Computed values

1. triclinic C4Br4S3 (P-1, triclinic), (010) biaxial strain, ε = +1.5%: DSH calculated minimum direct band gap 4.178 eV